Calculated properties

r2SCAN+U predicts that the (010) face of Y2MgVO6 (P21/c, monoclinic) (terminated by 2 O over Y) has a magnetic moment within the atomic spheres of the uppermost V atoms of 0.72 μB.

r²SCAN predicts that the (010) face of LiSr2Fe2N3 (C2/c, monoclinic) (terminated by 2 Sr over N) has a magnetic moment within the atomic spheres of the uppermost Fe atoms of 2.46 μB.

r2SCAN+U gives the (010) face of BaMoOF4 (Pbcm, orthorhombic) (terminated by 3 F over Ba) a magnetic moment within the atomic spheres of the uppermost Mo atoms of 1.13 μB.

r²SCAN gives the (20-1) face of Co3Si4 (C2/m, monoclinic) (terminated by Si over Si and Co) a magnetic moment within the atomic spheres of the uppermost Co atoms of 1.32 μB.

r²SCAN predicts that the (110) face of cubic Laves phase UMn2 (terminated by a half-occupied layer of Mn over UMn) has a magnetic moment within the atomic spheres of the uppermost Mn atoms of 3.91 μB and a magnetic moment within the atomic spheres of the uppermost U atoms of 2.64 μB.

r²SCAN predicts that the (010) face of Y3Co (Pnma, orthorhombic) (terminated by Y over YCo) has a magnetic moment within the atomic spheres of the uppermost Co atoms of 0.78 μB.

r²SCAN predicts that the (111) face of CsCl-type MnRh (terminated by a half-occupied layer of Rh over Mn) has a magnetic moment within the atomic spheres of the uppermost Mn atoms of 4.11 μB.

r²SCAN gives the (001) surface of tetragonal MnCuAs (P4/nmm) (ending in Mn over As) a magnetic moment within the atomic spheres of the uppermost Mn atoms of 4.20 μB.

r2SCAN+U gives the (011) surface of NiC2O4 (P21/c) (ending in O over O and C) a magnetic moment within the atomic spheres of the uppermost Ni atoms of 1.69 μB.

r²SCAN gives the (010) face of EuSn (Cmcm, orthorhombic) (terminated by Eu over Sn) a magnetic moment within the atomic spheres of the uppermost Eu atoms of 6.94 μB.

r2SCAN+rVV10 predicts that the (0001) face of CsGdS2 (R-3m, rhombohedral) (terminated by a half-occupied layer of Cs over S) has a magnetic moment within the atomic spheres of the uppermost Gd atoms of 6.96 μB.

r²SCAN gives the (10-11) surface of Cr2Te3 (P-31c) (ending in half a plane of Cr over Te) a magnetic moment within the atomic spheres of the uppermost Cr atoms of 3.58 μB.

r²SCAN gives the (112) surface of CoIr (I41/amd) (ending in CoIr over CoIr) a magnetic moment within the atomic spheres of the uppermost Co atoms of 2.08 μB.

r²SCAN predicts that the (101) face of CaCo2Ge2 (I4/mmm, tetragonal) (terminated by Ge over Co) has a magnetic moment within the atomic spheres of the uppermost Co atoms of 1.04 μB.

r²SCAN predicts that the (131) face of MnPd3Pt2 (Cmmm, orthorhombic) (terminated by MnPd3Pt2 over MnPd3Pt2) has a magnetic moment within the atomic spheres of the uppermost Mn atoms of 4.26 μB.

r²SCAN predicts that the (102) face of MnCoGa2 (P4/mmm, tetragonal) (terminated by Ga over MnCo) has a magnetic moment within the atomic spheres of the uppermost Mn atoms of 3.78 μB and a magnetic moment within the atomic spheres of the uppermost Co atoms of 1.56 μB.

r2SCAN+U predicts that the (103) face of CsBa2Cr2F11 (I4/mmm, tetragonal) (terminated by a half-occupied layer of F over 2 F) has a magnetic moment within the atomic spheres of the uppermost Cr atoms of 2.31 μB.

r²SCAN gives the (011) face of Y2IrO6 (P21/c, monoclinic) (terminated by O over Y, O and O) a magnetic moment within the atomic spheres of the uppermost Ir atoms of 1.06 μB.

r2SCAN+U predicts that the (100) surface of CoSn2O5 (Cmcm) (ending in half a plane of CoSn2O5 over CoSn2O5) has a magnetic moment within the atomic spheres of the uppermost Co atoms of 2.54 μB.

r²SCAN gives the (101) surface of BaPr2MnS5 (I4/mcm) (ending in half a plane of S over S and Pr) (remark: 4f moments left out) a magnetic moment within the atomic spheres of the uppermost Mn atoms of 4.00 μB.

r²SCAN predicts that the (10-11) face of Zr2VFe3 (R-3m, rhombohedral) (terminated by a half-occupied layer of Fe over Zr) has a magnetic moment within the atomic spheres of the uppermost Fe atoms of 2.59 μB and a magnetic moment within the atomic spheres of the uppermost Zr atoms of 0.60 μB.

r²SCAN gives the (101) face of TiV2N (P4/nmm, tetragonal) (terminated by TiV over N) a magnetic moment within the atomic spheres of the uppermost V atoms of 1.61 μB.

r2SCAN+U gives the (112) surface of BiNiO3 (P-1) (ending in O over O and 2 O) a magnetic moment within the atomic spheres of the uppermost Ni atoms of 1.63 μB.

r²SCAN gives the (103) face of CoPt2 (I4/mmm, tetragonal) (terminated by CoPt2 over CoPt2) a magnetic moment within the atomic spheres of the uppermost Pt atoms of 0.25 μB and a magnetic moment within the atomic spheres of the uppermost Co atoms of 2.29 μB.